Computed values

Boltzmann equation in r2SCAN+rVV10, with Al's mass set to 69.7 gives FeAl2S4 (space group P-3m1) (temperature: 300, mass of: Al, mass: 69.7) (remark: without scattering by spins) a directionally averaged κL at 300 K from the r2SCAN phonon BTE with one element's mass altered of 7.81 W m-1 K-1, a r2SCAN Boltzmann-transport lattice thermal conductivity κl along the best-conducting direction at 300 K after mass substitution on one element of 10.86 W m-1 K-1, a smallest principal component of the lattice thermal conductivity tensor at 300 K from the Boltzmann transport equation with r²SCAN and a modified mass for one element of 1.70 W m-1 K-1, a κL,max/κL,min at 300 K (r²SCAN, BTE, mass of one element modified) of 6.40, a mean phonon thermal conductivity of the isotopically pure crystal at 300 K from the Boltzmann transport equation in r2SCAN, with the mass of one element altered of 7.85 W m-1 K-1 and a r2SCAN phonon thermal conductivity in the a direction at 300 K from Boltzmann transport theory with one element's mass artificially altered of 10.86 W m-1 K-1.
r2SCAN with independent particles and HSE06's gap, at long wavelengths predicts that ThTe2I2 (space group C2/m) has a static birefringence Δn (IPA) of 0.658 and a zero-frequency IPA refractive index n(0) of 2.66.